Within hybrid DFT (HSE06), Li2CrTi2S6 in C2/m, monoclinic is found to have a theoretical band gap E_g of 1.09 eV. Within hybrid DFT (HSE06), Fr2RbEuF6 in Fm-3m is found to have a theoretical band gap E_g of 5.28 eV. BaCu6Si2 in P4/mmm, tetragonal was studied in hybrid DFT (HSE06), where its theoretical band gap E_g equals 0.00 eV. Within hybrid DFT (HSE06), C18H16 in P21/c is found to have a theoretical band gap E_g of 4.21 eV.